Ca₂AgSn₂ (space group C2/m)
functional: r2SCAN meta-GGA
real permittivity ε′ at 633 nm: 8.5
Im(ε) at 633 nm: 23

Ge₂SbO₆ (space group C2/c)
functional: r2SCAN meta-GGA
DOS at the Fermi level (SOC included): 0.09 per eV per atom

YNi₄Ga (space group P-6m2)
functional: r2SCAN meta-GGA
nearest-neighbour Ni–Ni distance: 2.39 Å
Ni–Ga nearest-neighbor distance: 2.42 Å
Y–Ni nearest-neighbor distance: 2.89 Å

AuScSnSeS₂ (space group Cmcm)
functional: r2SCAN meta-GGA
average Bader volume per Au atom: 24.4 Å3
average Bader volume per Sc atom: 10.5 Å3
average Bader volume per Sn atom: 21.9 Å3
average Bader volume per Se atom: 28.2 Å3
average Bader volume per S atom: 27.5 Å3

Au₂AlSn (space group R-3m)
functional: r2SCAN meta-GGA
interband ε_2 at 3 eV: 12
interband ε_2 at 5 eV: 4.7

Zr₈Ni₃Ag (space group P4/mmm)
functional: r2SCAN meta-GGA
4d-projected local density of states at the Fermi level per eV per zirconium atom: 0.57
3d-projected local density of states at the Fermi level per eV per nickel atom: 0.50
4d-projected local density of states at the Fermi level per eV per silver atom: 0.041

Ba₂AlSn₃ (space group Cm)
functional: r2SCAN meta-GGA
plasma energy: 2.69 eV
Fermi-surface rms average of v_F: 4.68 ×10⁵ m/s
product of resistivity and mean free path: 33.1 ×10⁻¹⁶ Ω m²
minimum plasma frequency: 2.39 eV
largest principal plasma frequency: 2.83 eV
resistivity × MFP along the best axis: 29.6 ×10⁻¹⁶ Ω m²

Y₂OI₃ (space group C2/m)
functional: r2SCAN+rVV10
mean atoms-in-molecules (AIM) charge on Y: 1.88 e
mean atoms-in-molecules (AIM) charge on O: -1.49 e
mean atoms-in-molecules (AIM) charge on I: -0.70 e

SrRuSn₄ (space group I4/mcm)
functional: r2SCAN meta-GGA
plasma energy: 2.17 eV
Fermi-surface rms average of v_F: 3.87 ×10⁵ m/s
product of resistivity and mean free path: 45.1 ×10⁻¹⁶ Ω m²
minimum plasma frequency: 1.73 eV
largest principal plasma frequency: 2.85 eV
resistivity × MFP along the best axis: 26.3 ×10⁻¹⁶ Ω m²

LaMgIr (space group Pnma)
functional: r2SCAN meta-GGA
5d-projected local density of states at the Fermi level per eV per lanthanum atom: 0.64
4f-projected local density of states at the Fermi level per eV per lanthanum atom: 0.077
5d-projected local density of states at the Fermi level per eV per iridium atom: 0.23

BaI₂F₈ (space group I-4)
functional: r2SCAN meta-GGA
calculated band gap: 3.54 eV

BaCo₂Ga₉ (space group P6/mmm)
functional: r2SCAN meta-GGA
interband ε_2 at 0.5 eV: 13
interband ε_2 at 0.75 eV: 12
interband ε_2 at 1 eV: 21
interband ε_2 at 1.25 eV: 31
interband ε_2 at 1.5 eV: 46
interband ε_2 at 2 eV: 34